Q: What does rev-vdW-DF2 give for a 2D sheet of Fe2SSe (P4mm) (thickness of 3 layers) (remark: doubtful)?
A: The work function is 5.01 eV.

Q: What does GGA-PBE give for a (10-10)-oriented slab of titanium (thickness ~14 Å, Mo replacing the outermost Ti atoms)?
A: The work function is 4.25 eV.

Q: What does DFT-LDA give for a 2D sheet of 1T-titanium diselenide (thickness of 4 layers)?
A: The work function is 5.62 eV.

Task: estimate the GGA-PBE result for a (101)-oriented surface of YB2C2 (P4/mbm) (8.8 Å thick film).
Answer: work function 3.47 eV